First-principles data

CsPbInF6 (space group Imma) by r2SCAN shifted to the HSE06 gap => refractive index at long wavelengths 1.57, electronic permittivity 2.46, refractive index at 589 nm 1.58, birefringence at long wavelengths 0.017, birefringence at 589 nm 0.019, Abbe number 47
Rb4Y3SbS8 (space group R-3m, rhombohedral) by r2SCAN+rVV10 shifted to the HSE06 gap => refractive index at long wavelengths 2.34, electronic permittivity 5.47, refractive index at 589 nm 2.52, birefringence at long wavelengths 0.165, birefringence at 589 nm 0.239, Abbe number 8.9
CsCeCr2O8 (space group C2/m, monoclinic) by r2SCAN+U shifted to the HSE06 gap => refractive index at long wavelengths 1.82, electronic permittivity 3.32, refractive index at 589 nm 1.87, birefringence at long wavelengths 0.047, birefringence at 589 nm 0.087, onset of direct absorption at 1 per μm 2.07 eV
Ca2RuP4 (space group P2_1/c, monoclinic) by r2SCAN shifted to the HSE06 gap => refractive index at long wavelengths 3.59, electronic permittivity 12.9, refractive index at 589 nm 3.72, birefringence at long wavelengths 0.490, birefringence at 589 nm 0.391, onset of direct absorption at 1 per μm 1.15 eV
AgNi2RuO6 (space group R3, rhombohedral) by r2SCAN+U shifted to the HSE06 gap => refractive index at long wavelengths 3.95, electronic permittivity 15.6, refractive index at 589 nm 3.02, birefringence at long wavelengths 0.195, birefringence at 589 nm 0.130, onset of direct absorption at 1 per μm 1.32 eV
BiCdIrO6 (space group P-31c, trigonal) by r2SCAN shifted to the HSE06 gap => refractive index at long wavelengths 4.33, electronic permittivity 18.7, refractive index at 589 nm 2.93, birefringence at long wavelengths 2.161, birefringence at 589 nm 0.319, onset of direct absorption at 1 per μm 0.89 eV
NaWO2(PO4) (space group P2_1/c, monoclinic) by r2SCAN shifted to the HSE06 gap => refractive index at long wavelengths 1.81, electronic permittivity 3.27, refractive index at 589 nm 1.84, birefringence at long wavelengths 0.103, birefringence at 589 nm 0.110, Abbe number 36
Cs2PbS2 (space group P21/c) by r2SCAN+rVV10 shifted to the HSE06 gap => refractive index at long wavelengths 2.16, electronic permittivity 4.67, refractive index at 589 nm 2.31, birefringence at long wavelengths 0.139, birefringence at 589 nm 0.166, onset of direct absorption at 1 per μm 2.84 eV
Y(SeH)Se (space group Pmn2_1, orthorhombic) by r2SCAN+rVV10 shifted to the HSE06 gap => refractive index at long wavelengths 2.30, electronic permittivity 5.30, refractive index at 589 nm 2.45, birefringence at long wavelengths 0.190, birefringence at 589 nm 0.272, onset of direct absorption at 1 per μm 3.19 eV
Cs2WBr4F2 (space group I4/mmm, tetragonal) by r2SCAN+U+rVV10 shifted to the HSE06 gap => refractive index at long wavelengths 1.83, electronic permittivity 3.36, refractive index at 589 nm 1.89, birefringence at long wavelengths 0.124, birefringence at 589 nm 0.157, onset of direct absorption at 1 per μm 3.71 eV
RbBiCrI6 (space group C2, monoclinic) by r2SCAN+U+rVV10 shifted to the HSE06 gap => refractive index at long wavelengths 2.09, electronic permittivity 4.35, refractive index at 589 nm 2.19, birefringence at long wavelengths 0.077, birefringence at 589 nm 0.100, onset of direct absorption at 1 per μm 2.57 eV
Li5TlO4 (space group P4_2/nmc, tetragonal) by r2SCAN shifted to the HSE06 gap => refractive index at long wavelengths 1.88, electronic permittivity 3.55, refractive index at 589 nm 1.96, birefringence at long wavelengths 0.016, birefringence at 589 nm 0.018, Abbe number 15
Rb2LiYF6 (space group Fm-3m, cubic) by r2SCAN shifted to the HSE06 gap => refractive index at long wavelengths 1.47, electronic permittivity 2.16, refractive index at 589 nm 1.48, Abbe number 100, onset of direct absorption at 1 per μm 9.52 eV, calculated onset above band gap 0.17 eV
C17H13ClFNO3 (space group P-1) by r2SCAN+rVV10 shifted to the HSE06 gap => refractive index at long wavelengths 1.74, electronic permittivity 3.04, refractive index at 589 nm 1.79, birefringence at long wavelengths 0.247, birefringence at 589 nm 0.286, Abbe number 20
TlCdSF (space group R-3m, rhombohedral) by r2SCAN+rVV10 shifted to the HSE06 gap => refractive index at long wavelengths 2.19, electronic permittivity 4.81, refractive index at 589 nm 2.33, birefringence at long wavelengths 0.062, birefringence at 589 nm 0.038, onset of direct absorption at 1 per μm 2.45 eV
TlNiAu2O6 (space group C2/c) by r2SCAN+U shifted to the HSE06 gap => refractive index at long wavelengths 2.82, electronic permittivity 7.93, refractive index at 589 nm 3.33, birefringence at long wavelengths 0.626, birefringence at 589 nm 0.919, onset of direct absorption at 1 per μm 1.86 eV
Cs5CoO2Te (space group P4/mmm, tetragonal) by r2SCAN+rVV10 shifted to the HSE06 gap => refractive index at long wavelengths 1.93, electronic permittivity 3.74, refractive index at 589 nm 2.28, birefringence at long wavelengths 0.066, birefringence at 589 nm 0.439, onset of direct absorption at 1 per μm 1.94 eV
Ca2AuO2Cl (space group R-3m) by r2SCAN shifted to the HSE06 gap+SOC => refractive index at long wavelengths 2.01, electronic permittivity 4.03, refractive index at 589 nm 2.09, birefringence at long wavelengths 0.057, birefringence at 589 nm 0.094, Abbe number 16
hafnium tungstate (space group P-3m1, trigonal) by r2SCAN+rVV10 shifted to the HSE06 gap => refractive index at long wavelengths 1.94, electronic permittivity 3.77, refractive index at 589 nm 1.98, birefringence at long wavelengths 0.043, birefringence at 589 nm 0.046, Abbe number 33
LaCu(SO4)2 (space group P-3m1) by r2SCAN shifted to the HSE06 gap => refractive index at long wavelengths 1.67, electronic permittivity 2.80, refractive index at 589 nm 1.69, birefringence at long wavelengths 0.031, birefringence at 589 nm 0.036, Abbe number 51
Cs2PbCd2S4 (space group C2/m) by r2SCAN+rVV10 shifted to the HSE06 gap => refractive index at long wavelengths 2.32, electronic permittivity 5.40, refractive index at 589 nm 2.48, birefringence at long wavelengths 0.067, birefringence at 589 nm 0.080, Abbe number 11
CaAg2HgCl6 (space group R3, rhombohedral) by r2SCAN+rVV10 shifted to the HSE06 gap => refractive index at long wavelengths 1.92, electronic permittivity 3.67, refractive index at 589 nm 1.97, birefringence at long wavelengths 0.029, birefringence at 589 nm 0.033, Abbe number 21
MgVAs2O7 (space group P2_1/c, monoclinic) by r2SCAN+U shifted to the HSE06 gap => refractive index at long wavelengths 1.89, electronic permittivity 3.56, refractive index at 589 nm 1.93, birefringence at long wavelengths 0.065, birefringence at 589 nm 0.074, Abbe number 30
Na3LaU2N6 (space group C2/m, monoclinic) by r2SCAN shifted to the HSE06 gap => refractive index at long wavelengths 2.47, electronic permittivity 6.12, refractive index at 589 nm 2.66, birefringence at long wavelengths 0.543, birefringence at 589 nm 0.641, onset of direct absorption at 1 per μm 2.73 eV
plutonium(III) oxyfluoride (space group P4/nmm, tetragonal) by r2SCAN shifted to the HSE06 gap => refractive index at long wavelengths 1.93, electronic permittivity 3.74, refractive index at 589 nm 1.98, birefringence at long wavelengths 0.069, birefringence at 589 nm 0.088, Abbe number 23
La2CuGaS5 (space group Cmc21) by r2SCAN shifted to the HSE06 gap => refractive index at long wavelengths 2.64, electronic permittivity 6.95, refractive index at 589 nm 2.93, birefringence at long wavelengths 0.086, birefringence at 589 nm 0.014, onset of direct absorption at 1 per μm 2.13 eV
LiLaPaN3 (space group Cmcm, orthorhombic) by r2SCAN shifted to the HSE06 gap+SOC => refractive index at long wavelengths 2.69, electronic permittivity 7.22, refractive index at 589 nm 2.89, birefringence at long wavelengths 0.263, birefringence at 589 nm 0.358, onset of direct absorption at 1 per μm 2.49 eV
AuS2Br (space group C222_1, orthorhombic) by r2SCAN+rVV10 shifted to the HSE06 gap => refractive index at long wavelengths 3.02, electronic permittivity 9.13, refractive index at 589 nm 4.53, birefringence at long wavelengths 1.134, birefringence at 589 nm 3.072, onset of direct absorption at 1 per μm 1.55 eV
NaBaLaH6 (space group P3) by r2SCAN shifted to the HSE06 gap => refractive index at long wavelengths 1.95, electronic permittivity 3.81, refractive index at 589 nm 2.03, birefringence at long wavelengths 0.022, birefringence at 589 nm 0.019, Abbe number 18
CuZn2AsO6 (space group C2/c) by r2SCAN shifted to the HSE06 gap => refractive index at long wavelengths 2.25, electronic permittivity 5.05, refractive index at 589 nm 2.49, birefringence at long wavelengths 0.467, birefringence at 589 nm 0.614, onset of direct absorption at 1 per μm 2.45 eV
Ba4Sb6O19 (space group I23, cubic) by r2SCAN shifted to the HSE06 gap => refractive index at long wavelengths 1.86, electronic permittivity 3.47, refractive index at 589 nm 1.89, Abbe number 37, onset of direct absorption at 1 per μm 4.31 eV, calculated onset above band gap 1.53 eV
HfS2Br2 (space group P-1, triclinic) by r2SCAN+rVV10 shifted to the HSE06 gap => refractive index at long wavelengths 2.26, electronic permittivity 5.11, refractive index at 589 nm 2.37, birefringence at long wavelengths 0.089, birefringence at 589 nm 0.098, onset of direct absorption at 1 per μm 2.63 eV